{"formula": "amorphous SiO₂ with 4.1×10¹⁴ OH/cm²", "case": "reaction O-H* + MoO2Cl2 → O-MoO2Cl* + HCl at a full inhibitor layer of pinacolborane (bound by HBpin + H* → BC6H12O2* + H2; 2.8 per nm²), less one molecule per cell,, in-plane cell area 1.45 nm²", "xc": "optB88-vdW//r2SCAN+rVV10", "remark": "not checked against measurements; one patch of a glass that a learned potential made; the slab has a lower form", "transition-state energy referenced to the reactants at infinite separation [eV]": -0.05, "E_TS − E_IS, with the adsorbed state as initial state (IS) [eV]": 0.73, "reaction energy with the products still adsorbed, referenced to the separated reactants [eV]": -0.36, "overall reaction energy, separated reactants to separated products [eV]": 0.10}